Computed values

* Cu2CdGeTe4 (001) on silicon (100): r2SCAN+rVV10 with HSE06 band edges valence offset (film less substrate) 0.452 eV, conduction offset (film less substrate) -0.138 eV
* Mg3NF3 (100) on calcium selenide (100): r2SCAN+rVV10 with HSE06 band edges valence offset (film less substrate) -1.30 eV, conduction offset (film less substrate) 1.34 eV
* hexagonal boron nitride (0001) on lead selenide (100), fit 4: r2SCAN+rVV10 with HSE06 band edges valence offset (film less substrate) -2.67 eV, conduction offset (film less substrate) 2.53 eV
* indium antimonide (110) on lutetium niobate (110): r2SCAN+rVV10 with HSE06 band edges valence offset (film less substrate) 2.53 eV, conduction offset (film less substrate) -2.59 eV
* CuScS2 (11-20) on magnesium oxide (100): r2SCAN+rVV10 with HSE06 band edges valence offset (film less substrate) 2.02 eV, conduction offset (film less substrate) -2.83 eV
* barium hydride (001) on germanium (100), fit 3: r2SCAN+rVV10 with HSE06 band edges valence offset (film less substrate) -1.90 eV, conduction offset (film less substrate) 1.31 eV
* P-3m1 PtS2(0001) on P63/mmc MoTe2(0001): r2SCAN+rVV10 with HSE06 band edges valence offset (film less substrate) -0.451 eV, conduction offset (film less substrate) -0.460 eV
* zirconium germanate (103) on RuGa2 (111): r2SCAN+rVV10 with HSE06 band edges valence offset (film less substrate) -3.67 eV, conduction offset (film less substrate) 1.56 eV